Task: estimate the r²SCAN-D4//PBE0-D3(BJ) result for the gas-phase reaction Rh(acnac)3 + NH3 → Rh(NH2)(acnac)2 + Hacnac (acnac: 4-methylamino-3-penten-2-onato) (remark: not checked against measurements; the saddle lies below the separated products; the barrier from the reactants' complex may be much higher).
Answer: enthalpy of activation, ΔH‡, at T = 298 K for a single step, with separated reactants as the zero of enthalpy 45.9 kJ/mol

Task: estimate the r²SCAN ΔSCF result for an In atom (neighbours O at 2.09, 2.11, 2.12, 2.19 and 2.24 Å; nearest metal Ga at 3.25 Å; 2.36 Å from the defect) at an O vacancy (charge +2; the missing O was bonded to 2 In, 1 Ga and 1 Zn; nearest metals Zn at 2.0 Å, Ga at 2.4 Å, In at 2.4 Å, In at 2.4 Å and Zn at 3.2 Å) in a-In–Ga–Zn–O with cation ratio In:Ga:Zn = 2:1:2 (remark: not checked against measurements; a learned potential made the glass; includes a lasting rearrangement of the glass; without the cell's charged background, about 0.2 eV higher per unit of positive charge).
Answer: In 3d BE shift vs. mean In BE of the defect-free film 0.67 eV

Task: estimate the HSE06-D3(BJ)//r²SCAN+rVV10 result for the reaction La(hfac)2* + F* + Hhfac(g) → La(hfac)3* + HF(g) at a top La atom (originally bonded to 9 F) on LaF3(0001) (1.33 nm² cell) (remark: not checked against measurements; a state may be metastable; crowded by its periodic images).
Answer: ΔE of ligand uptake 0.72 eV

Task: estimate the optB88-vdW//r²SCAN+rVV10 result for the reaction O-H* + HfCl4 → O-HfCl3* + HCl at a full inhibitor layer of bis(dimethylamino)dimethylsilane (bound by SiMe2(NMe2)2 + H* → SiC4H12N* + C2H7N; 1.8 per nm²), less one molecule per cell, on amorphous Al2O3 with 7.2 OH per nm² (1.11 nm² cell) (remark: not checked against measurements; one patch of a glass that a learned potential made; the slab has a lower form).
Answer: apparent activation energy relative to the separated reactants -1.56 eV, energy barrier with respect to the adsorbed state 0.95 eV, shift of the transition-state energy by the inhibitor, inhibited less uninhibited surface, each at its best site -0.04 eV, ΔE, separated reactants → adsorbed products -1.65 eV and overall energy change of reaction from isolated reactants to isolated products -1.38 eV

Q: What does rev-vdW-DF2//r²SCAN+rVV10 give for the etch step (*Si)2(*SiH)Si(NH2) + H2O(g) + H2O(g) → (*Si)(*SiH)Si(NH2)(OH) + *SiH + H2O(g) (H2O breaking the Si-Si back bond, with a second H2O as the proton's relay) on Si(100)-(2×1) surface with one NH2 and one H per dimer (all NH2 on the same side of the dimer row) (cell area 1.18 nm²) (remark: r2SCAN+rVV10 missed its lab check on barriers)?
A: The reaction barrier measured from the adsorbed initial state is 1.77 eV, the E_TS (relative to separated reactants) is 0.67 eV and the E_a,rev (from adsorbed products) is 1.45 eV.

Q: What does r²SCAN+rVV10 give for Al in place of Hf paired with a vacancy of O at the 180° domain wall on (010) in polar orthorhombic (Pca21) Hf0.5Zr0.5O2 (with the tetragonal pattern reversed and the polar layers in register, which is locally Pbca, cations ordered in planes that alternate along c, charge +1, defect at (0, 0, 0) and (-0.25, -0.25, -0.25) of the non-polar parent's cell, 3-fold O site, one defect per 53 Å² of wall, wall moving with oxygen crossing the cation plane) (remark: not checked against measurements)?
A: The activation energy for motion of an equal area of pristine domain wall is 0.743 eV.

Q: What does HSE06 on r²SCAN+rVV10 geometries give for hafnium-doped zinc blende Al0.75Sc0.25N, 12.5% of cation sites, with vacancy compensation on 4.17% of cation sites (zero external stress, random alloy modelled by one Al28Sc12Hf6N48 SQS) (remark: not checked against measurements)?
A: The E_VBM − E_VBM(wurtzite), aligned at the anions is 0.44 eV and the conduction band minimum relative to that of the wurtzite phase, anion-aligned is -0.65 eV.

Q: What does rev-vdW-DF2 give for CO(ads) on NiSi(111), mixed Ni–Si termination (supercell area of 1.16 nm²) (remark: not checked against measurements; the surface itself rearranges; at best metastable in rev-vdW-DF2; a forced packing, past saturation)?
A: The coverage-averaged adsorption energy at 12.1/nm², per adsorbate, negative when stable is -0.57 eV.

Task: estimate the r²SCAN result for the silicon vacancy on the silicon-terminated (111) face of C54-type TiSi2 (ideal cut, with a the shortest axis and c the longest) (remark: not checked against measurements; another, rearranged cut of this plane is lower; the path runs obliquely to this direction).
Answer: Vineyard frequency prefactor, hop along [-110] 14 THz and magnitude of the imaginary frequency at the saddle point, along [-110] 2.1 THz

Q: What does transition-state theory with Eckart tunneling on r²SCAN-D4//ωB97X-D3(BJ) give for the gas-phase protolysis Ir(MeCp)(cod) + CH3OH → Ir(CH3O)(cod) + MeCpH (MeCpH: 1-methylcyclopentadiene, cod: 1,5-cyclooctadiene) (remark: the same calculation in ωB97M-V missed its lab check on rates; part of the path wasn't followed, so the barrier may be higher)?
A: The base-10 logarithm of the limiting high-pressure rate constant k_∞ in cm³ molecule⁻¹ s⁻¹ at 100 °C is -31.1, the base-10 logarithm of the limiting high-pressure rate constant k_∞ in cm³ molecule⁻¹ s⁻¹ at 200 °C is -26.1, the base-10 logarithm of the limiting high-pressure rate constant k_∞ in cm³ molecule⁻¹ s⁻¹ at 300 °C is -22.9 and the base-10 logarithm of the limiting high-pressure rate constant k_∞ in cm³ molecule⁻¹ s⁻¹ at 400 °C is -21.0.

Q: What does PBE0-D3(BJ)/SMD//B3LYP-D4 give for the Si–N bond-breaking reaction between HF and Si(NH2)3-NHSi(OH)3 (silicon nitride in the cluster approximation) under aqueous conditions (1 M etchant, 3 more waters treated explicitly, associative channel) (remark: this method missed its lab check; the change with temperature is unreliable; probably overstates the barrier, as another protonated group would leave first; ωB97M-V's Si-N barriers are far below those from measured etch rates)?
A: The log10 of the Eyring rate constant per bond (s⁻¹) at 80 °C and 1 M etchant is 7.7.

Task: estimate the rev-vdW-DF2 on r²SCAN+rVV10 geometries result for one Mo atom on free-standing monolayer h-BN with a single B vacancy whose 3 rim atoms are replaced by O (remark: the same calculation in r2SCAN+rVV10 missed its lab check).
Answer: binding strength at the deepest site, measured from the isolated atom (positive if bound) 0.30 eV, relative energy of the permeation transition state (reference: isolated atom) 2.22 eV, energy of the most strongly bound site measured from the adatom state on the pristine sheet -0.04 eV and energy change from an adatom on the pristine sheet to the transition state for crossing the sheet 2.47 eV

Q: What does PBE0-D3(BJ)//ωB97X-D3(BJ) give for gaseous Sb(NMe2)3 (name: tris(dimethylamido)antimony) (remark: not checked against measurements)?
A: The vertical ionisation energy (VIE) is 7.20 eV and the adiabatic ionization potential is 6.94 eV.

Q: What does r²SCAN+rVV10 give for a C atom (bonded to O and Ni, and to Ni of the surface; one of 2 alike) of intact adsorbed Ni(CO)4 on clean (110) surface of NiAl (coverage 1.08 × 10¹⁴ cm⁻²) (remark: partly dissociated, with a bond stretched by over 18%; at best metastable, as a reacted form is lower)?
A: The carbon–oxygen bond length is 1.16 Å, the carbon–nickel bond length is 2.14 Å, the bond length between adsorbate C and surface Ni is 1.78 Å and the z coordinate relative to the highest non-hydrogen atom of the slab without adsorbate is 1.8 Å.

Q: What does rev-vdW-DF2 give for solid Y(iPr-guan)3 (P-1 phase, molecular solid, 2 formula units in each primitive cell)?
A: The ρ is 1.181 g/cm^3 and the lowest zone-center optical phonon frequency is 26 cm⁻¹.

Q: What does PBE0-D3(BJ)//ωB97X-D3(BJ) give for the removal of N2 from gaseous W(CO)3(N2) to leave W(CO)3 (remark: not checked against measurements)?
A: The bond cleavage energy at 0 K is 1.14 eV.

Q: What does scalar-relativistic r²SCAN give for a pair of neutral In and La atoms in vacuum (unrestricted formalism, lowest electronic state obtained)?
A: The expectation value of the S² operator with the atoms 1.4 Å apart is 0.00, the expectation value of the S² operator with the atoms 1.5 Å apart is 0.00, the expectation value of the S² operator with the atoms 1.6 Å apart is 0.00, the expectation value of the S² operator with the atoms 1.8 Å apart is 0.00, the expectation value of the S² operator with the atoms 2 Å apart is 0.00 and the expectation value of the S² operator with the atoms 2.2 Å apart is 0.00.

Q: What does r²SCAN+rVV10 give for SiH3(NiPr2) adsorbed on amorphous InGaZnO4 with 6.9 OH per nm² (coverage 0.86 per nm², intact) (remark: one small patch, and a learned potential made the glass; the surface is metastable, as it has a lower form)?
A: The surface distortion energy is 0.15 eV, the energy cost of distorting the adsorbate from its free geometry to its adsorbed geometry is 0.10 eV, the interaction energy of the strained adsorbate and surface in the distortion/interaction analysis is -1.20 eV and the E_ads,nl (nonlocal dispersion part of the adsorption energy) is -0.55 eV.

Q: What does RPBE give for a lithium dopant on a cobalt site in ε-CoSi (remark: not checked against measurements)?
A: The relaxation volume is 2.2 Å^3, the slope of the defect formation energy versus biaxial strain in the (001) plane (tensile positive) is -34 meV/% and the formation energy change per unit tensile strain under [100] uniaxial stress is -12 meV/%.

Q: What does r²SCAN give for an isolated [110] wire in vacuum, 1.26 nm in diameter, of MoSi2 (I4/mmm) (Mo14Si28 per period, 42 atoms in total) (remark: not checked against measurements; magnetic here, unlike the bulk, perhaps spuriously)?
A: The energy per atom relative to the bulk crystal at 0 K is 0.647 eV atom⁻¹ and the excess energy per unit nominal surface area at 0 K is 2.44 J/m^2.

Task: estimate the harmonic transition-state theory on rev-vdW-DF2 result for the reaction CHCO* → CHC* + O* on Co(0001) (remark: this method missed its lab check on barriers).
Answer: log10 of the forward rate coefficient in s⁻¹ at 200 °C -2.4, log10 of the forward rate coefficient in s⁻¹ at 300 °C 0.3, log10 of the forward rate coefficient in s⁻¹ at 400 °C 2.1 and log10 of the reverse reaction rate per site in s⁻¹ at unit coverages and 300 °C -3.1

Q: What does HSE06 on r²SCAN geometries give for an In atom (bonded to 4 O; 2.70 Å from the defect) at interstitial H (charge -1; as a hydroxyl; nearest metals Zn at 2.3 Å, Zn at 2.4 Å, In at 2.7 Å, In at 2.7 Å and In at 3.1 Å) in amorphous In-Ga-Zn oxide (In:Ga:Zn = 5:1:6) (remark: such values missed their lab check, which had only other elements; a learned potential made the glass; metals trap two of the electrons, and in HSE06 such forms are almost never as stable as charge +1; includes a lasting rearrangement of the glass; the sign means little, as η is near 1)?
A: The nuclear quadrupole interaction constant C_Q(¹¹⁵In) is 299 MHz.

Q: What does r²SCAN give for a Si dangling bond bonded to two O atoms and one Si atom near the interface between SiO2 and Si(111) (1.4 Å into the amorphous SiO2 from interface 1, total charge 0, reaction: Si• + NH3 → Si-NH2 + H) (remark: one path at one site in one model; the released atom ends up bonded, not free; an end point may not be fully relaxed; more than one step, with one saddle converged; the path dips below its end; not checked against measurements)?
A: The reverse barrier is 0.94 eV.

Task: estimate the r²SCAN result for an isolated 0.64 nm thick (100) slab of TiN (Fm-3m) (3 atomic planes, ordered array of 5.6 O adatoms per nm² on the upper surface) (remark: partly reconstructed from the ideal cut).
Answer: vertical distance of oxygen above the slab's uppermost atom 1.63 Å and closest contact distance from adsorbed oxygen to any titanium atom 1.63 Å

Q: What does r²SCAN-D4//PBE0-D3(BJ) give for the gas-phase reaction BaH2 → BaH + H (remark: not checked against measurements)?
A: The BDE_298 is 239.8 kJ/mol.

Q: What does DD-PBE0 on HSE06 geometries give for C on O's site in monoclinic HfO2 (P21/c) (charge -1, spin 1/2, on the O site with 4 Hf at a mean 2.20 Å, about C1 symmetry, nucleus: Hf with 6 O at 2.08 to 2.24 Å and 1 C at 2.20 Å, 2.2 Å from the atom with the most spin) (remark: this charge is never the stable one)?
A: The spin-up minus spin-down electron count in the atom's Voronoi cell is 0.000 electrons.

Q: What does r²SCAN+rVV10 give for N-bonded H_i⁺ at the (21-30) 180° domain wall in w-GaN (IDB* with kinks 2.5 u.c. apart, migration step = shift of the existing kinks, q = +1, A_wall = 87 Å² per defect) (remark: not checked against measurements)?
A: The activation energy for motion of an equal area of pristine domain wall is 1.138 eV.

Task: estimate the GGA-PBEsol result for antipolar orthorhombic (Pbca) HfO2 where V fills 12.5% and charge-compensating vacancies fill 3.12% of the cation sites (zero external stress, random alloy modelled by one Hf27V4O64 SQS) (remark: not checked against measurements).
Answer: energy referenced to the polar Pca21 structure 30.7 meV per formula unit

Task: estimate the LAK on r²SCAN geometries result for an O vacancy (charge +1; the missing O was bonded to 2 Ga and 1 Zn; nearest metals Ga at 1.9 Å, Ga at 2.0 Å, Zn at 2.5 Å, Ga at 3.0 Å and Ga at 3.2 Å) in amorphous Ga-Zn oxide (Ga:Zn = 5:1) (remark: not checked against measurements; a learned potential made the glass; this form is never the stable one in HSE06).
Answer: In, Ga and H hyperfine-induced ESR width (SD of the full spectrum about its centre) 81.8 mT, square root of the second central moment of the full EPR spectrum due to In, Ga and H hyperfine interactions without the nucleus contributing most 15.6 mT and normalized participation ratio of the spin density (~170-atom cell) 0.039

Task: estimate the r²SCAN result for an In atom (neighbours O at 2.04, 2.07, 2.10 and 2.31 Å; H at 1.89 Å; nearest metal In at 3.19 Å; 1.89 Å from the defect) at an O vacancy holding two H (charge 0; as two H on metals; the missing O was bonded to 2 In, 1 Ga and 1 Zn; nearest metals Ga at 2.2 Å, Zn at 2.2 Å, In at 2.2 Å, In at 2.3 Å and In at 3.6 Å) in a-In–Ga–Zn–O with cation ratio In:Ga:Zn = 10:1:1 (remark: not checked against measurements; a learned potential made the glass; with the core hole its sign may differ).
Answer: initial-state In 1s core-level shift (CLS) from the mean In binding energy in the defect-free film -0.04 eV and defect-induced initial-state shift in the In 1s binding energy of the same atom 0.14 eV

Task: estimate the r²SCAN-D4//ωB97X-D3(BJ) result for the reaction of WO2Cl2 with HCOOH to form WO2(HCOO)Cl and HCl in the gas phase (remark: the same calculation in ωB97M-V missed its lab check on activation energies; a lower saddle may exist).
Answer: ΔH‡(298 K) relative to separated reactants on the singlet surface 25.7 kJ/mol

Q: What does LAK on r²SCAN geometries give for a Ga atom (bonded to 5 O at 1.85 to 2.24 Å) in a-In–Ga–Zn–O with cation ratio In:Ga:Zn = 1:3:2 (non-defective cell, melt-quench realization 2) (remark: such values missed their lab check; a learned potential made the glass)?
A: The C_Q(⁷¹Ga) is -16.6 MHz.